Relaxed structures from a DFT study of B on Ga's site at the Ga core of the perfect 60° dislocation in GaAs (F-43m)

They can include metastable forms and reference structures, such as a clean host or a free molecule. Learned potentials proposed many of the starting structures, and made any amorphous part.

The defect in the dipole's cell (As288BGa287, charge -2), relaxed in r2SCAN:
576
Lattice="18.9511 -19.7375 -0.8986 22.6495 19.7375 0.508 0 0 16.0337" pbc="T T T"
As 24.826 -0.362 -0.226
As 23.032 -3.678 0.009
Ga 18.337 -2.877 -0.002
Ga 25.339 -2.808 0.006
Ga 23.186 -6.146 0.138
As 16.1 -3.752 0.086
As 20.636 -16.86 0.209
Ga 23.015 -16.024 0.206
As 23.184 -13.556 0.235
As 25.606 -10.266 0.229
Ga 20.924 -9.444 0.221
As 20.878 -6.98 0.161
As 27.961 -6.899 0.202
Ga 16.264 -6.193 0.223
As 30.353 -3.393 0.168
Ga 16.098 -16.044 0.266
As 16.269 -13.587 0.327
Ga 25.549 -12.757 0.251
Ga 18.569 -12.742 0.266
As 18.62 -10.283 0.267
Ga 27.952 -9.417 0.268
Ga 30.303 -5.941 0.265
Ga 14.061 -9.48 0.386
As 14.009 -7.058 0.391
Ga 11.643 -3.023 0.415
As 11.138 -0.647 0.386
As 11.779 -10.285 0.515
Ga 32.922 -2.688 0.45
Ga 9.469 -6.377 0.623
As 33.569 -0.298 0.608
Ga 35.932 0.415 0.64
As 7.158 -7.057 0.73
As 9.47 -3.993 0.744
As 40.433 -0.436 0.654
As 36.448 2.853 0.834
Ga 5.17 -2.858 0.877
Ga 1.198 0.438 1.044
Ga 32.059 3.986 0.98
Ga 34.436 7.048 0.962
As 5.711 -0.44 1.072
Ga 8.136 0.331 1.068
Ga 30.227 0.943 1.109
As 8.819 2.746 1.138
As 29.733 3.351 1.068
As 32.128 6.375 1.071
Ga 29.806 10.27 1.174
Ga 11.357 3.456 1.267
As 11.313 6.009 1.251
Ga 13.651 6.931 1.328
Ga 27.569 7.042 1.26
As 13.656 9.452 1.273
As 27.522 9.47 1.268
Ga 16.004 10.277 1.347
As 16.064 12.761 1.344
Ga 25.332 13.585 1.347
Ga 25.517 3.747 1.395
As 18.408 6.152 1.414
As 25.307 6.192 1.381
Ga 20.716 6.981 1.415
As 20.67 9.443 1.381
Ga 22.976 10.279 1.361
As 23.028 12.737 1.381
Ga 18.425 13.56 1.39
As 18.623 16.022 1.445
As 25.504 16.039 1.419
As 14.447 -0.541 1.548
As 16.258 2.837 1.468
As 23.259 2.874 1.508
Ga 18.566 3.685 1.502
Ga 20.995 16.865 1.459
Ga 16.677 0.387 1.671
Ga 23.621 0.431 1.745
As 21.363 -0.43 1.758
As 28.26 -0.282 1.788
As 19.523 -3.711 2.023
Ga 21.8 -2.87 1.983
As 26.614 -3.621 2.052
Ga 14.932 -2.929 2.073
Ga 28.945 -2.669 2.077
Ga 19.518 -16.027 2.222
Ga 22.03 -12.731 2.24
As 22.089 -10.264 2.227
Ga 24.42 -9.44 2.221
As 17.417 -7.014 2.227
As 24.391 -6.963 2.157
Ga 19.696 -6.167 2.157
Ga 26.716 -6.101 2.177
As 17.183 -16.885 2.257
As 19.701 -13.566 2.262
Ga 15.158 -12.742 2.342
As 29.117 -10.307 2.29
Ga 17.472 -9.463 2.275
As 31.475 -6.87 2.296
As 15.189 -10.302 2.374
Ga 12.867 -6.266 2.414
Ga 33.854 -6.102 2.439
As 12.75 -3.852 2.399
Ga 10.632 -9.524 2.545
As 34.012 -3.624 2.479
Ga 32.28 0.74 2.49
As 10.611 -7.124 2.601
Ga 36.444 -2.856 2.552
As 36.97 -0.428 2.659
Ga 39.343 0.415 2.667
Ga 6.074 -6.214 2.759
Ga 8.462 -3.098 2.791
Ga 35.367 3.766 2.83
As 6.161 -3.78 2.854
As 33.073 3.05 2.943
As 35.519 6.195 2.94
As 2.275 -0.417 3.042
As 9.052 -0.729 3.094
Ga 4.65 0.435 3.075
As 5.198 2.865 3.107
Ga 7.648 3.624 3.138
Ga 30.981 7.111 3.104
Ga 28.732 3.955 3.199
As 7.756 6.117 3.161
Ga 10.136 6.901 3.233
As 30.959 9.517 3.158
As 12.67 2.709 3.311
As 28.689 6.356 3.294
Ga 12.486 10.339 3.253
Ga 26.4 10.288 3.291
As 26.428 12.729 3.332
Ga 13.148 0.237 3.431
Ga 14.994 3.639 3.429
As 14.88 6.126 3.357
As 21.884 6.16 3.428
Ga 17.21 6.967 3.404
Ga 24.163 7.004 3.385
As 17.181 9.444 3.361
As 24.113 9.454 3.36
Ga 19.512 10.263 3.385
As 19.573 12.728 3.393
Ga 21.902 13.563 3.395
Ga 24.434 16.886 3.439
As 19.788 2.861 3.527
As 26.583 2.932 3.455
Ga 22.074 3.704 3.499
As 22.1 16.021 3.453
As 17.899 -0.443 3.725
Ga 20.161 0.412 3.721
Ga 27.05 0.514 3.713
As 24.819 -0.412 3.794
As 23.019 -3.699 4.017
Ga 18.338 -2.878 4.006
Ga 25.326 -2.846 4.012
Ga 23.179 -6.162 4.145
As 16.101 -3.754 4.094
As 20.631 -16.861 4.218
Ga 23.012 -16.025 4.215
As 23.182 -13.557 4.243
As 25.603 -10.267 4.236
Ga 20.919 -9.451 4.229
As 20.871 -6.989 4.17
As 27.956 -6.905 4.205
Ga 16.264 -6.196 4.232
As 30.329 -3.41 4.162
Ga 16.066 -16.047 4.262
As 16.256 -13.589 4.333
Ga 25.547 -12.759 4.259
Ga 18.56 -12.747 4.272
As 18.614 -10.289 4.274
Ga 27.95 -9.422 4.274
Ga 30.297 -5.958 4.264
Ga 14.06 -9.487 4.395
As 14.009 -7.062 4.399
Ga 11.646 -3.019 4.426
As 11.14 -0.644 4.394
As 11.778 -10.296 4.524
Ga 32.859 -2.682 4.457
As 33.356 -0.237 4.543
Ga 9.473 -6.372 4.634
Ga 35.807 0.445 4.625
As 7.161 -7.052 4.742
As 40.429 -0.438 4.658
As 9.472 -3.988 4.755
As 36.395 2.867 4.82
Ga 5.173 -2.861 4.884
Ga 32.113 3.954 5.007
Ga 34.428 7.032 4.969
As 5.715 -0.443 5.078
Ga 8.138 0.33 5.075
Ga 1.196 0.437 5.051
As 8.822 2.745 5.146
As 32.118 6.349 5.081
As 29.866 3.146 5.196
Ga 29.813 10.276 5.188
Ga 11.359 3.456 5.276
As 11.314 6.008 5.258
Ga 13.652 6.931 5.336
Ga 27.552 7.097 5.31
As 13.656 9.453 5.279
As 27.515 9.512 5.303
As 16.065 12.764 5.346
As 18.409 6.15 5.423
As 25.309 6.191 5.393
Ga 20.717 6.977 5.427
As 20.673 9.439 5.39
Ga 16.004 10.278 5.354
Ga 22.979 10.277 5.372
As 23.031 12.733 5.39
Ga 18.426 13.561 5.398
Ga 25.337 13.577 5.354
As 18.622 16.023 5.448
As 25.509 16.032 5.425
As 16.263 2.837 5.476
As 23.212 2.863 5.54
Ga 18.572 3.684 5.508
Ga 25.45 3.742 5.453
Ga 20.995 16.862 5.465
As 14.447 -0.542 5.558
Ga 16.677 0.386 5.683
As 21.36 -0.439 5.769
As 28.257 -0.355 5.777
Ga 23.618 0.42 5.753
As 19.52 -3.716 6.033
Ga 21.797 -2.879 5.993
Ga 30.245 0.917 6.035
As 26.605 -3.647 6.064
Ga 14.933 -2.93 6.082
Ga 28.956 -2.755 6.109
Ga 19.501 -16.028 6.225
Ga 22.026 -12.735 6.247
As 22.085 -10.268 6.236
Ga 24.417 -9.447 6.23
As 17.416 -7.017 6.236
As 24.386 -6.972 6.166
Ga 19.694 -6.171 6.166
Ga 26.715 -6.124 6.187
As 17.154 -16.882 6.258
As 19.694 -13.568 6.269
As 29.116 -10.308 6.297
Ga 17.473 -9.465 6.285
As 31.474 -6.873 6.3
Ga 15.16 -12.74 6.354
As 15.189 -10.302 6.385
Ga 12.867 -6.27 6.422
Ga 33.853 -6.1 6.437
As 12.75 -3.855 6.408
As 34.009 -3.614 6.464
Ga 36.443 -2.849 6.55
Ga 10.633 -9.53 6.554
As 10.611 -7.129 6.61
As 36.924 -0.413 6.623
Ga 39.318 0.419 6.651
Ga 32.552 0.714 6.707
Ga 6.074 -6.212 6.771
Ga 8.461 -3.096 6.801
As 6.16 -3.779 6.865
Ga 35.417 3.774 6.867
As 2.284 -0.422 7.042
As 33.127 3.075 7.001
As 35.52 6.201 6.956
As 9.05 -0.728 7.103
Ga 4.655 0.434 7.079
As 5.201 2.864 7.112
Ga 7.65 3.623 7.144
Ga 30.992 7.099 7.119
As 7.757 6.116 7.168
Ga 10.137 6.9 7.24
As 30.961 9.506 7.169
As 12.672 2.708 7.319
Ga 28.771 3.899 7.274
As 28.711 6.31 7.288
Ga 12.487 10.335 7.26
Ga 26.394 10.304 7.326
Ga 13.147 0.235 7.439
Ga 14.997 3.638 7.438
As 14.879 6.125 7.365
As 21.885 6.156 7.441
Ga 17.21 6.964 7.411
Ga 24.166 7.001 7.4
As 17.182 9.44 7.365
As 24.113 9.452 7.375
Ga 19.513 10.26 7.392
As 19.576 12.725 7.397
As 26.425 12.74 7.353
Ga 21.905 13.561 7.401
Ga 24.439 16.881 7.444
As 19.774 2.856 7.547
As 26.601 2.91 7.465
Ga 22.053 3.698 7.533
As 22.104 16.018 7.456
As 17.899 -0.445 7.735
Ga 20.163 0.408 7.735
Ga 27.054 0.49 7.746
As 24.825 -0.431 7.8
As 23.017 -3.706 8.028
Ga 18.336 -2.881 8.016
Ga 25.328 -2.867 8.03
As 16.099 -3.756 8.104
As 20.632 -16.86 8.215
Ga 23.013 -16.025 8.217
As 23.182 -13.557 8.249
As 25.603 -10.27 8.245
Ga 20.918 -9.453 8.238
As 20.87 -6.992 8.179
As 27.957 -6.912 8.217
Ga 16.262 -6.199 8.241
Ga 23.178 -6.168 8.156
As 30.342 -3.429 8.189
Ga 16.075 -16.045 8.288
As 16.257 -13.588 8.345
Ga 25.548 -12.761 8.266
Ga 18.562 -12.747 8.282
As 18.614 -10.289 8.284
Ga 27.951 -9.428 8.283
Ga 30.304 -5.978 8.277
Ga 14.058 -9.49 8.406
As 14.007 -7.065 8.409
Ga 11.645 -3.022 8.434
As 11.139 -0.646 8.403
As 11.775 -10.301 8.535
Ga 32.891 -2.731 8.476
Ga 9.471 -6.377 8.643
As 40.435 -0.436 8.634
As 33.508 -0.311 8.674
Ga 35.911 0.438 8.669
As 7.16 -7.059 8.75
As 9.471 -3.992 8.763
Ga 5.171 -2.859 8.895
As 36.405 2.87 8.869
Ga 1.2 0.438 9.041
Ga 34.425 7.027 8.988
As 5.713 -0.441 9.088
Ga 8.136 0.33 9.085
Ga 32.106 3.937 9.071
As 32.116 6.335 9.103
As 8.82 2.745 9.155
Ga 29.812 10.267 9.198
As 29.863 3.125 9.325
Ga 11.358 3.456 9.283
As 11.313 6.008 9.267
Ga 13.651 6.93 9.344
Ga 27.573 7.044 9.323
As 13.655 9.451 9.287
As 27.525 9.473 9.31
As 16.066 12.759 9.343
As 18.407 6.149 9.433
As 25.316 6.175 9.4
Ga 20.715 6.977 9.437
As 20.671 9.439 9.4
Ga 16.003 10.274 9.355
Ga 22.976 10.278 9.382
As 23.028 12.735 9.4
Ga 18.426 13.559 9.398
Ga 25.334 13.582 9.373
As 18.628 16.022 9.441
As 25.506 16.036 9.439
As 16.262 2.836 9.49
Ga 18.571 3.684 9.528
Ga 25.48 3.727 9.48
Ga 21 16.864 9.465
As 14.444 -0.544 9.565
As 23.233 2.857 9.553
Ga 16.674 0.385 9.69
As 21.373 -0.438 9.777
As 28.276 -0.364 9.803
Ga 23.64 0.415 9.774
As 19.52 -3.716 10.042
Ga 21.798 -2.88 10.005
As 26.609 -3.653 10.08
Ga 14.931 -2.932 10.09
Ga 28.962 -2.764 10.131
Ga 30.287 0.87 10.083
Ga 19.524 -16.025 10.23
As 22.088 -10.267 10.244
Ga 24.419 -9.448 10.24
As 17.415 -7.018 10.246
As 24.387 -6.973 10.176
Ga 19.693 -6.172 10.176
Ga 26.716 -6.127 10.2
As 17.191 -16.883 10.264
As 19.702 -13.566 10.276
Ga 22.031 -12.733 10.255
As 29.115 -10.31 10.309
Ga 17.471 -9.466 10.295
As 31.476 -6.882 10.315
Ga 15.159 -12.744 10.367
As 15.186 -10.305 10.396
Ga 12.865 -6.272 10.431
Ga 33.861 -6.13 10.443
As 12.749 -3.857 10.417
As 34.037 -3.657 10.473
Ga 10.629 -9.534 10.564
As 10.609 -7.132 10.619
Ga 36.469 -2.867 10.557
As 37.029 -0.442 10.632
Ga 39.385 0.416 10.654
Ga 6.071 -6.216 10.778
Ga 8.46 -3.1 10.809
Ga 32.595 0.701 10.753
As 6.158 -3.782 10.873
Ga 35.383 3.77 10.913
As 2.273 -0.413 11.047
As 35.517 6.196 10.973
As 9.048 -0.731 11.112
Ga 4.648 0.437 11.086
As 5.197 2.866 11.119
As 33.082 3.076 11.086
Ga 30.984 7.092 11.14
Ga 7.647 3.623 11.152
As 7.755 6.116 11.177
Ga 10.135 6.898 11.25
As 30.958 9.5 11.18
As 12.667 2.707 11.328
As 28.718 6.268 11.319
Ga 12.487 10.329 11.271
Ga 26.402 10.278 11.332
Ga 13.144 0.234 11.447
Ga 14.99 3.638 11.446
As 14.877 6.125 11.374
As 21.886 6.155 11.447
Ga 17.208 6.967 11.42
Ga 24.166 7 11.403
As 17.178 9.443 11.373
As 24.112 9.451 11.379
Ga 19.509 10.263 11.399
As 19.571 12.729 11.404
As 26.427 12.722 11.36
Ga 21.9 13.565 11.409
As 26.617 2.895 11.496
Ga 28.811 3.848 11.487
As 22.1 16.024 11.463
Ga 24.433 16.891 11.453
As 19.794 2.861 11.559
Ga 22.084 3.699 11.553
As 17.899 -0.444 11.739
Ga 20.162 0.41 11.736
As 24.848 -0.425 11.817
Ga 27.097 0.477 11.804
As 23.02 -3.703 12.037
Ga 18.336 -2.879 12.024
Ga 25.33 -2.86 12.045
As 16.099 -3.756 12.112
As 20.638 -16.858 12.229
Ga 23.016 -16.024 12.229
Ga 20.921 -9.451 12.246
As 20.872 -6.99 12.187
As 27.959 -6.907 12.231
Ga 23.179 -6.165 12.165
As 30.354 -3.422 12.203
Ga 16.105 -16.043 12.286
As 23.184 -13.556 12.26
Ga 25.549 -12.759 12.276
Ga 18.57 -12.745 12.289
As 18.618 -10.287 12.292
As 25.604 -10.268 12.255
Ga 27.952 -9.423 12.294
Ga 16.261 -6.198 12.25
Ga 30.306 -5.968 12.289
As 16.269 -13.587 12.352
Ga 14.053 -9.492 12.417
As 14.005 -7.067 12.418
Ga 11.643 -3.023 12.442
As 11.137 -0.648 12.413
As 11.77 -10.305 12.546
Ga 32.921 -2.759 12.471
As 33.646 -0.38 12.617
Ga 9.468 -6.378 12.65
As 40.448 -0.437 12.662
Ga 35.998 0.418 12.653
As 7.157 -7.06 12.758
As 9.469 -3.993 12.771
Ga 5.169 -2.858 12.901
As 36.452 2.859 12.863
Ga 34.42 7.022 13.002
As 5.707 -0.439 13.095
Ga 8.133 0.33 13.092
Ga 1.207 0.44 13.061
As 32.11 6.333 13.121
As 8.818 2.745 13.163
Ga 31.998 3.937 13.17
Ga 29.806 10.267 13.205
Ga 11.356 3.456 13.292
As 11.312 6.008 13.276
Ga 27.577 7.021 13.346
As 13.655 9.451 13.299
As 27.527 9.455 13.326
As 18.406 6.151 13.439
As 25.311 6.182 13.4
Ga 13.65 6.93 13.354
Ga 20.716 6.98 13.443
As 20.668 9.442 13.406
Ga 16.004 10.272 13.369
Ga 22.974 10.279 13.387
As 23.026 12.738 13.406
As 16.066 12.756 13.362
Ga 18.426 13.556 13.411
Ga 25.331 13.585 13.371
As 25.503 16.039 13.443
As 16.257 2.835 13.493
Ga 18.565 3.684 13.528
Ga 25.535 3.74 13.523
As 18.632 16.017 13.461
Ga 21.003 16.865 13.478
As 14.444 -0.546 13.574
As 23.273 2.872 13.579
Ga 16.675 0.384 13.697
As 29.742 3.163 13.677
As 21.365 -0.432 13.775
As 28.342 -0.324 13.836
Ga 23.624 0.427 13.769
As 19.523 -3.711 14.05
Ga 21.8 -2.871 14.011
As 26.614 -3.639 14.088
Ga 14.928 -2.935 14.098
Ga 28.957 -2.717 14.13
Ga 19.523 -16.025 14.244
Ga 24.418 -9.443 14.249
As 24.388 -6.969 14.185
Ga 19.697 -6.166 14.184
Ga 26.713 -6.113 14.211
As 17.191 -16.883 14.279
As 19.703 -13.565 14.287
Ga 22.031 -12.732 14.265
As 22.089 -10.265 14.253
As 29.116 -10.307 14.318
Ga 17.477 -9.46 14.302
As 17.42 -7.012 14.253
As 31.475 -6.872 14.329
Ga 15.172 -12.734 14.372
As 15.195 -10.297 14.402
Ga 12.855 -6.281 14.439
As 12.745 -3.864 14.424
Ga 33.859 -6.121 14.462
As 34.033 -3.649 14.5
Ga 10.605 -9.556 14.571
As 10.598 -7.149 14.625
Ga 36.464 -2.864 14.57
Ga 32.641 0.643 14.584
Ga 30.283 0.885 14.601
As 37.022 -0.441 14.669
Ga 39.377 0.415 14.679
Ga 6.071 -6.211 14.785
Ga 8.46 -3.097 14.817
As 6.158 -3.778 14.88
Ga 35.437 3.779 14.892
As 33.177 3.032 15.034
As 35.538 6.205 14.975
As 9.049 -0.729 15.119
As 2.273 -0.414 15.066
Ga 4.649 0.436 15.099
As 5.198 2.866 15.131
Ga 30.926 7.048 15.139
Ga 7.647 3.624 15.162
As 7.756 6.117 15.186
As 30.927 9.466 15.184
As 12.668 2.708 15.336
As 28.68 6.098 15.315
Ga 10.136 6.901 15.259
Ga 12.486 10.337 15.282
Ga 26.395 10.3 15.324
B 28.743 4.004 15.371
As 14.878 6.125 15.383
Ga 17.209 6.967 15.428
Ga 24.168 7.002 15.407
As 17.179 9.444 15.386
As 24.111 9.454 15.384
Ga 19.51 10.264 15.409
As 19.572 12.729 15.417
As 26.424 12.738 15.36
Ga 21.901 13.565 15.419
Ga 13.145 0.235 15.456
As 26.865 3.039 15.482
Ga 14.992 3.639 15.453
Ga 22.057 3.7 15.54
As 21.885 6.158 15.452
As 22.099 16.024 15.478
Ga 24.433 16.888 15.463
As 19.777 2.86 15.557
As 17.901 -0.442 15.748
Ga 20.164 0.412 15.743
Ga 27.082 0.516 15.756
